Computed values

1. L10 NiPt (P4/mmm), double counting: fixed, kelvin: 600: r2SCAN+DMFT at 600 K with a fixed double counting, paramagnetic DMFT-calculated electronic gap of the paramagnet 0.0 eV, largest long-lived local moment of the paramagnet along a single axis from dynamical mean-field theory 0.28 μB [observed: Pt0.5Ni0.5 (alloy, disordered fcc, Fm-3m): band gap = 0 eV (a metal, no gap)]
2. 4H-SnS2, Y-for-Sn substitution: r2SCAN+rVV10, against HSE06's band edges donor energy level below the bottom of the conduction band 1.40 eV, acceptor ionization energy 0.75 eV, depth of the defect's deepest level from the nearer band edge 0.75 eV, peak emission energy E_em of the defect 1.05 eV, classical carrier capture barrier ΔE_b 0.52 eV
3. LiNi3AlO5 (Cm): r2SCAN+U shear modulus 116 GPa, Young's modulus E 289 GPa
4. TiV3C2As2 (P3m1): PBEsol ρ 6.57 g cm⁻³, E_compound − E_competing phases -15 meV per atom, total density of states (TDOS) at E_F 0.33 per eV per atom
5. BaAgSF (P4/nmm), (112) surface: r2SCAN surface energy γ 0.61 J/m2
6. MgCd4Se5 (I-4), (210) surface: r2SCAN+rVV10 surface energy γ 0.51 J/m2
7. TiSn2O4 (P42/mbc): r2SCAN for the defects, against the other code's G0W0 band edges n-type Fermi-level limit below the G₀W₀ conduction band edge 0.28 eV
8. Ba8PbZn15O24 (Fmm2), (001) slab: r2SCAN surface energy γ 0.59 J/m2